We ran r²SCAN on FePt2 [#189] and found that its electronic DOS in a window of about ±0.2 eV centered on the Fermi energy is 0.562 states/eV per atom, its DOS spin polarization near EF is -56.36 % and its highest spin moment of any atom is 3.390 Bohr magnetons.
When a (100)-oriented surface of HfPtPdCu [#119] (4.0 Å film) is calculated with HSE, the electronic DOS in a window of about ±0.2 eV centered on the Fermi energy is 0.604 states/eV per atom.
We ran GGA-PBEsol on Hf6GaSb2 [#189] and found that its electronic DOS in a window of about ±0.2 eV centered on the Fermi energy is 0.321 states/eV per atom, its VRH shear modulus G is 65.21 GPa, its Young's modulus (Voigt–Reuss–Hill average) is 167.7 GPa, its elastic stiffness constant C11 is 224.7 GPa, its elastic stiffness constant C12 is 94.54 GPa and its elastic stiffness constant C13 is 93.64 GPa.
We ran LDA (VWN) on a (001)-oriented surface of ZrCrB [#129] (13.4 Å film) and found that its electronic DOS in a window of about ±0.2 eV centered on the Fermi energy is 0.761 states/eV per atom.
When Gd2B3C2 [#65] is calculated with r²SCAN, the electronic DOS in a window of about ±0.2 eV centered on the Fermi energy is 0.260 states/eV per atom, the DOS spin polarization near EF is 4.03 % and the highest spin moment of any atom is 6.825 Bohr magnetons.
When a (110)-oriented surface of Ir4Ni5 [#139] (11.0 Å film) is calculated with DFT-LDA, the electronic DOS in a window of about ±0.2 eV centered on the Fermi energy is 1.728 states/eV per atom.
When CrRu2 [C2/m] is calculated with v2-sregTM, the electronic DOS in a window of about ±0.2 eV centered on the Fermi energy is 1.014 states/eV per atom.
We ran HSE on a (11-20)-oriented surface of Ba3SnN [#194] (15.1 Å film) and found that its electronic DOS in a window of about ±0.2 eV centered on the Fermi energy is 0.714 states/eV per atom.
We ran r2SCAN+SOC on an atomically thin sheet of TaMoS3Te [#10] (2 layers) and found that its electronic DOS in a window of about ±0.2 eV centered on the Fermi energy is 0.477 states/eV per atom.
We ran r2SCAN+D3(BJ) on a sheet of PdTaF6 [C2/m] (2 layers) and found that its electronic DOS in a window of about ±0.2 eV centered on the Fermi energy is 0.584 states/eV per atom.
When a (110)-oriented surface of HfZr4N [#2] (7.4 Å film) is calculated with r²SCAN, the electronic DOS in a window of about ±0.2 eV centered on the Fermi energy is 0.926 states/eV per atom.
We ran r²SCAN on AuCu3 [#139] and found that its electronic DOS in a window of about ±0.2 eV centered on the Fermi energy is 0.276 states/eV per atom and its average band velocity magnitude at EF is 10.81 10⁵ m/s.
When BaMg2Au [#160] is calculated with AM05, the electronic DOS in a window of about ±0.2 eV centered on the Fermi energy is 0.590 states/eV per atom and the average band velocity magnitude at EF is 5.434 10⁵ m/s.
We ran HSEsol on a (11-20)-oriented surface of Au2In2SnBi [#160] (4.6 Å film) and found that its electronic DOS in a window of about ±0.2 eV centered on the Fermi energy is 0.337 states/eV per atom.
We ran GGA-PBEsol on MgTaRu2 [#225] and found that its electronic DOS in a window of about ±0.2 eV centered on the Fermi energy is 0.742 states/eV per atom and its average band velocity magnitude at EF is 4.131 10⁵ m/s.
When Ti2W2CN [#119] is calculated with r2SCAN+SOC, the electronic DOS in a window of about ±0.2 eV centered on the Fermi energy is 0.679 states/eV per atom.